Simulation summary

Compound, Symmetry, Functional, Result
CaBiO2Br, I4mm, DFT-HSE06, computed band gap 3.25 eV
Na2Sr2PbO5, P-1, DFT-r2SCAN, volume 15.2 Å³/atom
RbMn2AuAs2, I4/mmm, r²SCAN+rVV10, net moment 0.00 μB/atom
NaHf3N4, R-3m, DFT-r2SCAN, energy of formation -1.70 eV/atom